Simulation summary

Within optB88-vdW, LaIrSb (P63/mmc) is found to have a formation energy of -0.8 eV per atom.

Within PBEsol, NaYPoTe (R-3m, No. 166) is found to have a formation energy of -1.2 eV per atom.

Within SOGGA, W2VB4 (Immm) is found to have a formation energy of -0.6 eV per atom.

Within r2SCAN+rVV10, Sc3Pd2Ga (P4/mmm, No. 123) (remark: doubtful: it includes the strain energy of another functional's geometry) is found to have a formation energy of -0.8 eV per atom.

LaY2Cu (P4mm, No. 99) was studied in HSE06, where its formation energy equals -0.1 eV per atom.

MgCdHgSe3 (Cm, No. 8) was studied in r2SCAN-L (remark: doubtful: it includes the strain energy of another functional's geometry), where its formation energy equals -0.7 eV per atom.

Within PET-OMat-S (machine-learned potential), NbMo2 (Cmme, No. 67) is found to have a formation energy of 0.0 eV per atom.

ZrTaV10 (C2/m, No. 12) was studied in MS1 (remark: doubtful: it includes the strain energy of another functional's geometry), where its formation energy equals 0.1 eV per atom.

Li4ZnN2 (R-3m, No. 166) was studied in PBEsol, where its formation energy equals -0.5 eV per atom.

RbBaSrTlI6 (R3) was studied in optB88-vdW, where its formation energy equals -1.8 eV per atom.

Within PBEsol, LaIrAl (P-62m) is found to have a formation energy of -0.8 eV per atom.

AgHg2TlSe2S2 (Cm, No. 8) was studied in r2SCAN+SOC, where its formation energy equals -0.2 eV per atom.

Within HSE06, CaPdGaGe (R3m, No. 160) (remark: doubtful: it includes the strain energy of another functional's geometry) is found to have a formation energy of -0.7 eV per atom.

InGaPoSe2 (Cc, No. 9) was studied in LDA, where its formation energy equals -0.4 eV per atom.

Within PET-OMAD-S (machine-learned potential), In2Ga2AsP3 (C2) is found to have a formation energy of -0.3 eV per atom.

Within TM, CaMg3H4As4 (P2, No. 3) is found to have a formation energy of -0.3 eV per atom.

YPd2Al3 (P6/mmm, No. 191) was studied in vdW-DF3-opt2, where its formation energy equals -0.9 eV per atom.

B2Al4Sb5As (P3m1, No. 156) was studied in PBEsol, where its formation energy equals 0.1 eV per atom.

YAuAgIn (F-43m) was studied in PET-OMat-S (machine-learned potential), where its formation energy equals -0.6 eV per atom.

Within AM05, VTlF3 (Pm-3m, No. 221) is found to have a formation energy of -2.0 eV per atom.

ordered Cd0.25Hg0.5Zn0.25Te0.5S0.5 (Amm2, No. 38) was studied in PBEsol, where its formation energy equals -0.3 eV per atom.

Within r2SCAN+D4, Cs2Li4PSb (Pmm2) is found to have a formation energy of -0.7 eV per atom.

ordered PbS0.25Se0.5Te0.25 (R3m, No. 160) was studied in PBEsol, where its formation energy equals -0.5 eV per atom.

MgHgO2 (R-3m) was studied in HSE06, where its formation energy equals -1.5 eV per atom.